Simulation summary

Compound, Symmetry, System, Theory, Remark, Result
SnClI, C2/m, -, rVV10, doubtful: it relaxed to a cell whose proportions differ from the given one's by over 8%, highest zone-center phonon frequency of the computed cell 187.8 1/cm
CdLi₂SiSe₃Te, Cm, -, HSE, -, highest zone-center phonon frequency of the computed cell 436.0 1/cm
Sn₃Pt₃LaBa₂, R32, -, PET-MAD-S 1.6 (machine-learned potential), -, highest zone-center phonon frequency of the computed cell 180.7 1/cm
BaCa2SiO5, P-42m, -, r2SCAN+D4, -, highest zone-center phonon frequency of the computed cell 926.5 1/cm
Sr3Mg2CoO6, C2, -, GGA-PBEsol, -, highest zone-center phonon frequency of the computed cell 647.6 1/cm; max. atomic spin moment ms 2.259 Bohr magnetons; mixing energy relative to SrMgO₂ and SrCoO₂ in the P3121 structure 22.33 meV/atom
Cs6AgAuO2, P-6m2, -, r²SCAN, -, highest zone-center phonon frequency of the computed cell 317.8 1/cm; mixing energy relative to Cs₃AuO and Cs₃AgO in the P63/mmc structure 1.452 meV/atom
ordered Sr₂OI₀.₅Br₁.₅, Cm, -, r²SCAN, -, highest zone-center phonon frequency of the computed cell 466.8 1/cm; mixing energy relative to Sr₂OI₂ and Sr₂OBr₂ in the Ibam structure 7.836 meV/atom
AgBTeSe, I2₁2₁2₁, -, SevenNet-l3i5 (machine-learned potential), -, highest zone-center phonon frequency of the computed cell 534.5 1/cm
stannite SnCdCu₂S₄, -, -, GGA-PBEsol, -, highest zone-center phonon frequency of the computed cell 338.6 1/cm
AlHgZnKS₄, C2, -, PET-MAD-S 1.6 (machine-learned potential), -, highest zone-center phonon frequency of the computed cell 462.4 1/cm
SnZnCu₂S₂Te₂, Fmm2, -, r²SCAN, -, highest zone-center phonon frequency of the computed cell 287.6 1/cm
Be2Cd2ZnHgS6, Cm, -, HSE, -, highest zone-center phonon frequency of the computed cell 611.9 1/cm; mixing energy relative to BeCdHgS₃ and BeCdZnS₃ in the P3m1 structure 0.064 meV/atom
Na2AuCoO4, Cm, +0.75% biaxial strain in the (100) plane, GGA-PBEsol, doubtful: it relaxed to a cell whose proportions differ from the given one's by over 8%, highest zone-center phonon frequency of the computed cell 659.5 1/cm; max. atomic spin moment ms 1.455 Bohr magnetons; energy difference ΔE with respect to the unstrained lattice 0.459 meV/atom; mean in-plane stress σ∥ (positive = tensile) 0.683 GPa
BaAgI2Br, C2, -, r²SCAN, -, highest zone-center phonon frequency of the computed cell 138.1 1/cm; mixing energy relative to BaAgI₃ and BaAgBr₃ in the C2/m structure 12.85 meV/atom
WPt5, P4/mmm, -, MACE-MPA-0 (machine-learned potential), -, highest zone-center phonon frequency of the computed cell 161.7 1/cm
VRbOBrCl₃, P1, -, PET-OMat-S (machine-learned potential), doubtful: it relaxed to a cell whose proportions differ from the given one's by over 8%, highest zone-center phonon frequency of the computed cell 999.4 1/cm; mixing energy relative to RbVOBr₄ and RbVOCl₄ in the C2 structure 1.165 meV/atom
K2SnHfTe2Se2, P2/m, -, r²SCAN, -, highest zone-center phonon frequency of the computed cell 170.4 1/cm; mixing energy relative to K₂SnHfSe₄ and K₂SnHfTe₄ in the P2/m structure 30.41 meV/atom
Ga₃N₂Sb, Cm, -, GGA-PBEsol, -, highest zone-center phonon frequency of the computed cell 742.9 1/cm
CuCsClI, Cmcm, -, r²SCAN, -, highest zone-center phonon frequency of the computed cell 232.5 1/cm
ordered Si₀.₂₅Ge₀.₇₅O₂, P1, -, MACE-MPA-0+D3(BJ) (machine-learned potential), -, highest zone-center phonon frequency of the computed cell 975.1 1/cm
SnCu₂S₃, Cmc2₁, -, r²SCAN, -, highest zone-center phonon frequency of the computed cell 358.2 1/cm
W₃Si₅Ge, C2, -, HSE, -, highest zone-center phonon frequency of the computed cell 426.9 1/cm; mixing energy relative to WSi₂ and WGe₂ in the P6222 structure 15.52 meV/atom
Zn2SnGeP4, I-4, -, PET-OMat-S (machine-learned potential), -, highest zone-center phonon frequency of the computed cell 359.9 1/cm
LaAsO₄, I4₁/amd, -, MACE-MPA-0+D3(BJ) (machine-learned potential), -, highest zone-center phonon frequency of the computed cell 831.9 1/cm